DFT results

| Compound | Symmetry | System | Method | Result |
|---|---|---|---|---|
| tetragonal Ba(PF₆)₂ | P-4m2 | - | HSE06+D3 | average volume per atom 15.3 Å³ per atom |
| hexagonal Co₂HfGe | P6₃/mmc | - | r²SCAN | crystal density 10.79 g/cm³; E_hull (compound itself excluded from the hull) 95 meV/atom; E_coh per atom 5.30 eV/atom; DOS at the Fermi level 0.41 per eV per atom |
| cubic PtInSn | F-43m | - | r2SCAN+rVV10 | average volume per atom 21.9 Å³ per atom |
| cubic CaNiGe₃ (111) surface | Pm-3n | without spin polarization | r²SCAN | specific surface energy 0.72 J m⁻² |